A neutral In-on-Al antisite (In_Al) in indium aluminum arsenide In₅AlAs₆ (#2) (pure-element reservoirs, 48-atom supercell) was studied in r2SCAN, where its E_f equals 0.10 eV.

A neutral Nb-on-Sc antisite (Nb_Sc) in barium scandium niobium oxide Ba₃Sc₂NbO₉ (#164) (pure-element reservoirs, 30-atom supercell) was studied in BEEF-vdW (remark: doubtful: it includes the strain energy of another functional's geometry), where its E_f equals -2.77 eV.

A neutral Zr-on-Pt antisite (Zr_Pt) in zirconium platinum sulfide Zr₂PtS₆ (#164) (pure-element reservoirs, 36-atom supercell) was studied in r²SCAN+rVV10, where its E_f equals -3.09 eV.

A neutral vacant Ni site (Va_Ni) (14-fold site) in cobalt nickel germanide Co₅Ni₂Ge₄ (#156) (pure-element reservoirs, 33-atom supercell) was studied in r2SCAN, where its E_f equals 0.76 eV.

A neutral vacant Cd site (Va_Cd) (next to 2 S and 2 Se) in Cd₄SSe₃ (#38) (pure-element reservoirs, 32-atom supercell) was studied in PET-MAD-S 1.6 (machine-learned potential), where its E_f equals 3.60 eV.

Within r2SCAN, a neutral P vacancy (site 1 of 3) in TaNb7As3P5 (C2) (32-atom cell, from the pure elements) is found to have an E_f of 4.63 eV.

A neutral Sc interstitial (Scᵢ) in Sc-Hf-Ga compound ScHf₂Ga₉ (#123) (pure-element reservoirs, 48-atom supercell) was studied in MACE-MPA-0 (machine-learned potential), where its E_f equals 1.24 eV.

Within r²SCAN+D3(BJ), a neutral Se vacancy (site 1 of 5) in Hf3Ti2Se10 (P-3m1) (45-atom cell, from the pure elements) is found to have an E_f of 4.01 eV.

A neutral Ga-on-Si antisite (Ga_Si) in barium gallium silicide Ba₂Ga₃Si (#69) (pure-element reservoirs, 24-atom supercell) was studied in SevenNet-l3i5 (machine-learned potential), where its E_f equals 0.03 eV.

A neutral Ni-on-P antisite (Ni_P) in ytterbium nickel phosphide YbNi₄P₂ (#136) (pure-element reservoirs, 28-atom supercell) was studied in PET-OMat-S (machine-learned potential), where its E_f equals 2.46 eV.

Within HSE06, a neutral vacant O site (Va_O) in lanthanum indium oxide La₉In₃O₂ (#164) (pure-element reservoirs, 28-atom supercell) (remark: doubtful: it includes the strain energy of another functional's geometry) is found to have an E_f of 6.25 eV.

A neutral Al-on-P antisite in GaAlPAs (Pmm2) (32-atom cell, from the pure elements) was studied in PBEsol, where its E_f equals 3.43 eV.